At the DFT-r2SCAN level, rhombohedral Ba3GdIrO6 in R-3c shows a 5d orbital population per Ir atom (occupied states) of 7.1, a normalized first moment of the occupied Ir 5d projected density of states about the VBM of -2.38 eV, a 2p orbital population per O atom (occupied states) of 5.1 and a normalized first moment of the occupied O 2p projected density of states about the VBM of -3.25 eV.
According to DFT-r2SCAN, tetragonal SrMg2Ni2 in I4/mmm has a 3d orbital population per Ni atom (occupied states) of 9.1 and a mean energy of the filled nickel 3d states measured from the Fermi level of -1.44 eV.
At the r2SCAN+U level, tetragonal Ac3Cu2CmO8 in P4mm shows a 3d orbital population per Cu atom (occupied states) of 9.3, a mean energy of the filled copper 3d states measured from the Fermi level of -4.38 eV, a 6d orbital population per Ac atom (occupied states) of 1.1, a mean energy of the filled actinium 6d states measured from the Fermi level of -2.66 eV, a 5f orbital population per Ac atom (occupied states) of 0.4 and a mean energy of the filled actinium 5f states measured from the Fermi level of -2.04 eV.
At the DFT-r2SCAN level, Ta6V3Ni3C2 in Imm2 shows a 2p orbital population per C atom (occupied states) of 3.3 and a mean energy of the filled carbon 2p states measured from the Fermi level of -4.66 eV.
At the r2SCAN+U level, MgCrV(PO4)2F2 in P1 shows a 3d orbital population per Cr atom (occupied states) of 4.0, a normalized first moment of the occupied Cr 3d projected density of states about the VBM of -3.01 eV, a 3d orbital population per V atom (occupied states) of 3.0, a normalized first moment of the occupied V 3d projected density of states about the VBM of -2.32 eV, a 3p orbital population per P atom (occupied states) of 1.0 and a normalized first moment of the occupied P 3p projected density of states about the VBM of -6.56 eV.
At the r2SCAN+rVV10 level, Pb6MoO6(BO3)2 in Cmcm shows a 2p orbital population per B atom (occupied states) of 1.0, a normalized first moment of the occupied B 2p projected density of states about the VBM of -5.14 eV, a 2p orbital population per O atom (occupied states) of 4.9 and a normalized first moment of the occupied O 2p projected density of states about the VBM of -3.30 eV.
At the DFT-r2SCAN level, trigonal Mg2RuGa6 in P-3m1 shows a 4d orbital population per Ru atom (occupied states) of 7.7, a mean energy of the filled ruthenium 4d states measured from the Fermi level of -2.20 eV, a 4s orbital population per Ga atom (occupied states) of 1.1, a mean energy of the filled gallium 4s states measured from the Fermi level of -6.57 eV, a 4p orbital population per Ga atom (occupied states) of 2.3 and a mean energy of the filled gallium 4p states measured from the Fermi level of -3.96 eV.
At the DFT-r2SCAN level, Ni2ZnGe in P4/mmm shows a 4p orbital population per Ge atom (occupied states) of 3.3 and a mean energy of the filled germanium 4p states measured from the Fermi level of -4.90 eV.
At the DFT-r2SCAN level, orthorhombic Hf2TiIn3 in Cmmm shows a 5p orbital population per In atom (occupied states) of 2.3 and a mean energy of the filled indium 5p states measured from the Fermi level of -3.21 eV.
According to DFT-r2SCAN, tetragonal BeCdGe2P4 in I-4 has a 4d orbital population per Cd atom (occupied states) of 9.9, a normalized first moment of the occupied Cd 4d projected density of states about the VBM of -8.40 eV, a 4s orbital population per Ge atom (occupied states) of 1.3, a normalized first moment of the occupied Ge 4s projected density of states about the VBM of -9.77 eV, a 4p orbital population per Ge atom (occupied states) of 2.4 and a 3p orbital population per P atom (occupied states) of 3.8.
At the DFT-r2SCAN level, cubic ScAgAuAl in F-43m shows a 3p orbital population per Al atom (occupied states) of 2.8 and a mean energy of the filled aluminum 3p states measured from the Fermi level of -3.19 eV.
According to DFT-r2SCAN, tetragonal Nb2MnFe5B2 in P4/mbm has a 2p orbital population per B atom (occupied states) of 2.7 and a mean energy of the filled boron 2p states measured from the Fermi level of -4.13 eV.